First-principles data

DD-PBE0 on HSE06 geometries run on alpha-alumina (R3̄c, No. 167), nearest-neighbor Si(Al)–Si(Al) pair, charge +1, spin 1/2, about C1 symmetry, nucleus: O with 1 Si at 1.73 Å and 3 Al at 1.89 to 2.10 Å, 1.73 Å from the atom with the most spin (remark: this charge is never the stable one; the sign means little, as η is near 1) finished: ¹⁷O CQ = 2.96 MHz
r2SCAN on HSE06 geometries run on m-hafnium oxide, nearest-neighbor Si(Hf)–W(Hf) pair, charge 0, spin 1, about C1 symmetry, nucleus: O with 1 W at 2.03 Å and 2 Hf at 2.05 to 2.14 Å, 2.03 Å from the atom with the most spin finished: ¹⁷O CQ = 1.98 MHz, local spin population from Voronoi analysis = 0.045 electrons